- bare TiSi2(001) in the C54 phase, inhibitor layer of butanal (bound by butanal → C4H7O* + H*), 1.57 nm² surface unit cell, packing density 0.6 molecules/nm²: r2SCAN+rVV10 (remark: the slab has a lower form) mean carbon-titanium bond length to the surface 2.58 angstrom, mean carbon-silicon bond length to the surface 2.01 angstrom, mean oxygen-titanium bond length to the surface 1.87 angstrom, Bader charge of the largest adsorbed moiety of a molecule, averaged over the molecules -1.78 e, dipole moment change per cell with respect to the uninhibited surface (positive end outward = positive) 0.16 e Å
- bare TiN(100) slab, inhibitor layer of pyridine (bound by pyridine → C5H4N* + ½ H2), 1.78 nm² surface unit cell, packing density 0.6 molecules/nm²: r2SCAN+rVV10 (remark: its electronic state is in doubt) mean carbon-titanium bond length to the surface 2.22 angstrom, mean nitrogen-titanium bond length to the surface 2.21 angstrom, Bader charge of the largest adsorbed moiety of a molecule, averaged over the molecules -0.65 e, dipole moment change per cell with respect to the uninhibited surface (positive end outward = positive) 0.03 e Å